First-principles data

[DFT-PBEsol] tetragonal tantalum arsenide (TaAs) (space group I4₁md, No. 109): lattice constant a = 3.433 angstrom, cell parameter along the c axis = 11.61 angstrom, density ρ = 12.42 g/cm³, mean distance to the closest neighbouring atom = 2.597 angstrom, shortest interatomic distance involving Ta = 2.597 angstrom [experiment: a = 3.435, c = 11.641 Å (body-centered tetragonal)]
[PBE+D3(BJ)] monoclinic ordered W₀.₂₅Mo₀.₇₅Te₂ (space group Pm, No. 6), +2% (001) biaxial strain, out-of-plane dimension fixed: mean distance to the closest neighbouring atom = 2.737 angstrom, shortest W nearest-neighbour distance = 2.703 angstrom, distance from tungsten to the furthest atom in its first coordination sphere = 2.920 angstrom
[DFT-PBEsol] BiSbO4 (space group Cmmm), at 12 GPa: calculated minimum direct band gap = 2.000 eV
[DFT (LDA)] monoclinic CoCdSb₂S₂ (space group Pm, No. 6), biaxially strained by -3% in the (001) plane (remark: doubtful): strain energy = 17.06 meV per atom